According to RPBE on rescaled r2SCAN geometries, the substitutional-interstitial Cu-C pair (Cu on the Ru site) in Ru (P63/mmc, hexagonal) (96-site supercell, 1.96 Å apart, sharing 4 host neighbours, C beside 5 Ru) (remark: not checked against measurements) has a binding energy (positive if they attract) of 0.140 eV. At the PBEsol on rescaled r2SCAN geometries level, the N-O pair (interstitial N and interstitial O) in Co (Fm-3m) (108-site supercell, 4.30 Å apart, sharing no host neighbours, N beside 6 Co, O beside 6 Co) (remark: not checked against measurements) shows a binding energy (positive if they attract) of -0.048 eV. At the PBEsol on rescaled r2SCAN geometries level, interstitial H paired with interstitial O in Rh (Fm-3m, cubic) (108-site supercell, 4.12 Å apart, sharing no host neighbours, H beside 6 Rh, O beside 4 Rh) (remark: not checked against measurements) shows a binding energy (positive if they attract) of 0.008 eV. At the r2SCAN+rVV10 level, one N atom on free-standing monolayer h-BN with a four-atom hole (one N and its three neighbours) whose 6 rim atoms each carry one H (remark: barely checked against measurements; a lower state that displaces an atom of the sheet isn't counted) shows a binding energy (at its deepest site, against the free atom, positive if bound) of 1.52 eV, an energy relative to ½ N2 (at its deepest site) of 3.25 eV and an energy relative to an adatom on the pristine sheet (at its deepest site) of -1.34 eV. According to RPBE on r2SCAN+rVV10 geometries, one V atom on a free-standing 1H-WSe2 monolayer with an Se tetravacancy, two adjacent sites vacant in both the top and bottom faces (remark: the same calculation in r2SCAN+rVV10 missed its lab check) has a binding energy (at its deepest site, against the free atom, positive if bound) of 3.86 eV, an energy relative to the free atom (at the transition state for passing through) of -2.72 eV, an energy relative to an adatom on the pristine sheet (at its deepest site) of -2.70 eV and an energy relative to an adatom on the pristine sheet (at the transition state for passing through) of -1.57 eV. According to DFT-r2SCAN, the substitutional-interstitial Cl-N pair (Cl on the Mo site) in Mo (Im-3m, cubic) (108-site supercell, 2.78 Å apart, sharing no host neighbours, N beside 5 Mo) (remark: not checked against measurements; the interaction reaches far, so further shells and periodic images may matter) has a binding energy (positive if they attract) of 0.877 eV. According to DFT-r2SCAN, the C-O pair (C off-centre on a vacant Ni site and O off-centre on a vacant Ni site) in NiAl (Pm-3m) (CsCl type structure, 108-site supercell, 5.20 Å apart, on lattice sites 4.96 Å apart, sharing no host neighbours, C beside 1 Ni and 4 Al, O beside 4 Al and 1 Ni) (remark: not checked against measurements; the lone C has another site of nearly the same energy; may include binding to the vacancies beside the guests) has a binding energy (positive if they attract) of 0.072 eV. According to rev-vdW-DF2 on r2SCAN+rVV10 geometries, Pb adatom on freestanding h-BN (monolayer) with a four-atom pore, made by removing one N and its three neighbours, with all 6 rim atoms replaced by O (remark: the same calculation in r2SCAN+rVV10 missed its lab check) has a binding energy (at its deepest site, against the free atom, positive if bound) of 0.52 eV, an energy relative to the free atom (at the transition state for passing through) of 0.55 eV, an energy relative to an adatom on the pristine sheet (at its deepest site) of -0.03 eV and an energy relative to an adatom on the pristine sheet (at the transition state for passing through) of 1.04 eV. According to DFT-r2SCAN, the substitutional-interstitial As-H pair (As on the Si site) in NiSi (Pnma, orthorhombic) (MnP type structure, 96-site supercell) (remark: not checked against measurements) has a binding energy (of the most stable configuration found, positive if they attract) of -0.003 eV. At the PBEsol on rescaled r2SCAN geometries level, the Si-C pair (Si on Cu's site and interstitial C) in CuAl2 (I4/mcm) (θ phase structure, 96-site supercell) (remark: not checked against measurements; the lone Si has another site of nearly the same energy; may not be converged with the k-mesh) shows a binding energy (of the most stable configuration found, positive if they attract) of 0.003 eV. At the RPBE on r2SCAN+rVV10 geometries level, one In atom on free-standing pristine monolayer h-BN, at 2% biaxial tension (remark: the same calculation in r2SCAN+rVV10 missed its lab check) shows a binding energy (at its deepest site, against the free atom, positive if bound) of -0.10 eV and an energy relative to the free atom (at the transition state for passing through) of 9.01 eV. At the HSE06-D3(BJ) on r2SCAN+rVV10 geometries level, one Br atom on free-standing pristine monolayer 1H-MoS2 (remark: barely checked against measurements) shows a binding energy (at its deepest site, against the free atom, positive if bound) of 0.74 eV and an energy relative to ½ Br2 (at its deepest site) of 0.41 eV. According to rev-vdW-DF2 on r2SCAN+rVV10 geometries, Pb on free-standing graphene with an O_4 divacancy (O substituting rim carbons) (remark: the same calculation in r2SCAN+rVV10 missed its lab check) has a binding energy (at its deepest site, against the free atom, positive if bound) of 0.79 eV and an energy relative to an adatom on the pristine sheet (at its deepest site) of -0.32 eV. At the r2SCAN+rVV10 level, one Y atom on free-standing monolayer 1T-PtS2 with two S vacancies, one in each face and as close as they can be (remark: this method missed its lab check; the empty opening is metastable; a lower state that displaces an atom of the sheet isn't counted) shows a binding energy (at its deepest site, against the free atom, positive if bound) of 7.52 eV, an energy relative to bulk Y (at its deepest site) of -3.19 eV and an energy relative to an adatom on the pristine sheet (at its deepest site) of -2.69 eV. According to rev-vdW-DF2 on r2SCAN+rVV10 geometries, Sr single atom + V_Se(top) in free-standing InSe monolayer (remark: the same calculation in r2SCAN+rVV10 missed its lab check; a lower state that displaces an atom of the sheet isn't counted) has a binding energy (at its deepest site, against the free atom, positive if bound) of 2.91 eV and an energy relative to an adatom on the pristine sheet (at its deepest site) of -1.29 eV. According to HSE06+rVV10 on r2SCAN+rVV10 geometries, Hf single atom + V_Se(top) in free-standing GaSe monolayer (remark: the same calculation in r2SCAN+rVV10 missed its lab check; a lower state that displaces an atom of the sheet isn't counted) has a binding energy (at its deepest site, against the free atom, positive if bound) of 5.02 eV and an energy relative to an adatom on the pristine sheet (at its deepest site) of -4.06 eV. At the RPBE on rescaled r2SCAN geometries level, the defect pair of interstitial oxygen and off-center fluorine substituting for ruthenium in AlRu (Pm-3m, cubic) (CsCl type structure, 108-site supercell) (remark: not checked against measurements; may include binding to the vacancy beside F) shows a binding energy (of the most stable configuration found, positive if they attract) of 1.196 eV. At the r2SCAN+rVV10 level, one S atom on a free-standing graphene sheet with a 21.8° pentagon–heptagon tilt boundary (remark: barely checked against measurements; a lower site may be missing) shows a binding energy (at its deepest site, against the free atom, positive if bound) of 1.02 eV and an energy relative to an adatom on the pristine sheet (at its deepest site) of -0.45 eV. At the HSE06+rVV10 on r2SCAN+rVV10 geometries level, single Ca atom on free-standing monolayer 1H-WSe2 with a V_WSe6 vacancy complex (one W and its six Se neighbours missing) (remark: the same calculation in r2SCAN+rVV10 missed its lab check; the empty opening is metastable) shows a binding energy (at its deepest site, against the free atom, positive if bound) of 5.39 eV, an energy relative to the free atom (at the transition state for passing through) of -5.31 eV, an energy relative to an adatom on the pristine sheet (at its deepest site) of -4.64 eV and an energy relative to an adatom on the pristine sheet (at the transition state for passing through) of -4.56 eV. At the DFT-r2SCAN level, a pair of substitutional Co and Mn atoms on the Cu sublattice of Cu (Fm-3m, cubic) (108-site supercell) (remark: this method missed its lab check on indium's pairs in Cu and Ag; a lower filling of the d orbitals may be missing) shows a binding energy (of the most stable configuration found, positive if they attract) of 0.046 eV. At the RPBE on r2SCAN+rVV10 geometries level, one Cs atom on free-standing monolayer 1T-PtSe2 with two Se vacancies, one in each face and as close as they can be (remark: the same calculation in r2SCAN+rVV10 missed its lab check) shows a binding energy (at its deepest site, against the free atom, positive if bound) of 2.53 eV, an energy relative to the free atom (at the transition state for passing through) of 1.25 eV, an energy relative to an adatom on the pristine sheet (at its deepest site) of -0.98 eV and an energy relative to an adatom on the pristine sheet (at the transition state for passing through) of 2.80 eV. At the HSE06+rVV10 on r2SCAN+rVV10 geometries level, Au single atom on pristine 1T-phase HfSe2 monolayer, free-standing (remark: the same calculation in r2SCAN+rVV10 missed its lab check; may not be converged) shows a binding energy (at its deepest site, against the free atom, positive if bound) of 1.43 eV. According to r2SCAN+rVV10, single Sr atom on suspended single-layer 1T-HfS2 with one V_S in the top face (remark: this method missed its lab check) has a binding energy (at its deepest site, against the free atom, positive if bound) of 3.57 eV, an energy relative to bulk Sr (at its deepest site) of -1.60 eV and an energy relative to an adatom on the pristine sheet (at its deepest site) of 0.10 eV. According to r2SCAN+rVV10, Cd adatom on freestanding h-BN (monolayer) with a four-atom pore, made by removing one N and its three neighbours, with all 6 rim atoms replaced by O (remark: this method missed its lab check) has a binding energy (at its deepest site, against the free atom, positive if bound) of 0.25 eV, an energy relative to the free atom (at the transition state for passing through) of 1.50 eV, an energy relative to bulk Cd (at its deepest site) of 1.07 eV, an energy relative to bulk Cd (at the transition state for passing through) of 2.83 eV, an energy relative to an adatom on the pristine sheet (at its deepest site) of -0.08 eV and an energy relative to an adatom on the pristine sheet (at the transition state for passing through) of 1.68 eV.